Calculated properties

At the RPBE level, L12 zirconium trialuminide (space group Pm3̄m, No. 221) shows a lattice constant a of 4.1318 Å. When it is measured, a = 4.05 Å (L12 (Cu3Au type), metastable phase).
According to r²SCAN+rVV10, wurtzite GaN ((0001) film at -1% biaxial strain) (remark: not checked against measurements) has a lattice constant a of 3.145 Å and a lattice constant c of 5.199 Å.